Computed values

We ran r²SCAN on SrCa4O5 (#12) (+1.6% biaxial strain in the (001) plane, other dimensions held) (remark: doubtful: two programs disagree under PBEsol) and found that its E(ε) − E(0) is 5.984 meV per atom. We ran LDA on LiCd2GaS4 (#121) (+3% biaxial strain in the (001) plane) and found that its E(ε) − E(0) is 5.241 meV per atom and its mean in-plane stress σ_∥ (positive = tensile) is 1.313 GPa. We ran GGA-PBEsol on stannite Cu2HgGeS4 (#121) (-1% biaxial strain in the (110) plane) and found that its E(ε) − E(0) is 1.683 meV per atom and its mean in-plane stress σ_∥ (positive = tensile) is -1.394 GPa. When Cu2SiS3 (#36) (-1% biaxial strain in the (001) plane) is calculated with r²SCAN, the E(ε) − E(0) is 1.994 meV per atom and the mean in-plane stress σ_∥ (positive = tensile) is -1.850 GPa. When Mg4CuGa (I422) (-1.5% biaxial strain in the (100) plane) is calculated with r²SCAN (remark: doubtful), the E(ε) − E(0) is 1.642 meV per atom. When Li2InGaSe4 (#82) (+1% uniaxial strain along [001]) is calculated with rev-vdW-DF2, the E(ε) − E(0) is 0.174 meV per atom and the uniaxial tensile stress (negative in compression) is 0.236 GPa. We ran r²SCAN on indium sulphide (#44) (-1% uniaxial strain along [100]) and found that its E(ε) − E(0) is 0.565 meV per atom and its uniaxial tensile stress (negative in compression) is -0.653 GPa. We ran GGA-PBEsol on 8H-silicon carbide (#186) (-1.5% uniaxial strain along [0001]) and found that its E(ε) − E(0) is 3.997 meV per atom and its uniaxial tensile stress (negative in compression) is -8.220 GPa. We ran GGA-PBEsol on NaAg4Cl5 (#139) (+0.75% uniaxial strain along [001]) and found that its E(ε) − E(0) is 0.161 meV per atom and its uniaxial tensile stress (negative in compression) is 0.333 GPa. We ran GGA-PBEsol on MgZn4Se2Te3 (#119) (-2.4% uniaxial strain along [001]) and found that its E(ε) − E(0) is 1.800 meV per atom and its uniaxial tensile stress (negative in compression) is -0.867 GPa. When Cd2Zn3S3Se2 (#44) (+1% biaxial strain in the (010) plane) is calculated with GGA-PBEsol, the E(ε) − E(0) is 1.575 meV per atom and the mean in-plane stress σ_∥ (positive = tensile) is 1.117 GPa. When GaAl2N3 (#139) (-2.4% biaxial strain in the (001) plane, other dimensions held) is calculated with r²SCAN, the E(ε) − E(0) is 21.57 meV per atom and the mean in-plane stress σ_∥ (positive = tensile) is -17.41 GPa. When BeZnSe2 (#160) (+2% uniaxial strain along [0001]) is calculated with MACE-MPA-0 (machine-learned potential), the E(ε) − E(0) is 2.949 meV per atom and the uniaxial tensile stress (negative in compression) is 2.274 GPa. We ran LDA on SrBeSbH (P3m1) (-3% uniaxial strain along [0001]) and found that its E(ε) − E(0) is 3.882 meV per atom and its uniaxial tensile stress (negative in compression) is -2.326 GPa. When Al3AsSb2 (#156) (-0.8% biaxial strain in the (0001) plane) is calculated with PET-MAD-S 1.6 (machine-learned potential), the E(ε) − E(0) is 1.315 meV per atom and the mean in-plane stress σ_∥ (positive = tensile) is -0.976 GPa. When molybdenum diarsenide (#12) (+3% uniaxial strain along [001]) is calculated with MACE-MPA-0 (machine-learned potential), the E(ε) − E(0) is 10.87 meV per atom and the uniaxial tensile stress (negative in compression) is 6.744 GPa. When IrCu8 (#139) (+0.75% uniaxial strain along [110]) is calculated with PET-MAD-S 1.6 (machine-learned potential), the E(ε) − E(0) is 0.187 meV per atom and the uniaxial tensile stress (negative in compression) is 0.681 GPa. When MgB2GeO6 (#148) (+4.5% biaxial strain in the (11-20) plane, other dimensions held) is calculated with LDA, the E(ε) − E(0) is 37.74 meV per atom and the mean in-plane stress σ_∥ (positive = tensile) is 13.99 GPa. We ran r²SCAN on LiAuH2 (#166) (-1% uniaxial strain along [11-20]) and found that its E(ε) − E(0) is 0.157 meV per atom and its uniaxial tensile stress (negative in compression) is -0.474 GPa. We ran PET-OMAD-S (machine-learned potential) on Ga2AlPAs2 (#119) (+1.6% biaxial strain in the (001) plane, other dimensions held) and found that its E(ε) − E(0) is 5.187 meV per atom and its mean in-plane stress σ_∥ (positive = tensile) is 2.302 GPa. When Sn2Pb3Si3 (#35) (-1% biaxial strain in the (001) plane) is calculated with PET-MAD-S 1.6 (machine-learned potential), the E(ε) − E(0) is 1.248 meV per atom and the mean in-plane stress σ_∥ (positive = tensile) is -0.633 GPa. We ran rigid-ion Morse (force field) on rutile stannic oxide (+3% biaxial strain in the (100) plane) and found that its E(ε) − E(0) is 20.63 meV per atom and its mean in-plane stress σ_∥ (positive = tensile) is 8.950 GPa. When GaAl2P3 (P3m1) (-1.6% uniaxial strain along [0001]) is calculated with PET-OMAD-S+D3(BJ) (machine-learned potential), the E(ε) − E(0) is 2.210 meV per atom and the uniaxial tensile stress (negative in compression) is -2.234 GPa. When magnesium germanium nitride (#160) (-0.5% uniaxial strain along [0001]) is calculated with r²SCAN, the E(ε) − E(0) is 0.326 meV per atom and the uniaxial tensile stress (negative in compression) is -1.521 GPa.